Simulation summary

hydroxylated α-cristobalite SiO₂(101) (single silanols, 4.9 OH/nm²), adsorbed product of the step O-SiMe2(NMe2)* + N2H4 → O-SiMe2(NHNH2)* + HNMe2 (earlier: SiMe2(NMe2)2 binds at O-H and loses NMe2 as HNMe2), adsorbed at an areal density of 0.61/nm²; r2SCAN on r2SCAN+rVV10 geometries (remark: the product may have lower forms); vacuum-level shift upon adsorption (vs. the adsorbate-free surface) -0.54 eV